{"compound": "BaLa₂Co", "space_group": "R3̄m", "method": "r2SCAN meta-GGA", "remark": "without LO-TO splitting", "top zone-centre optical mode [cm-1]": 140}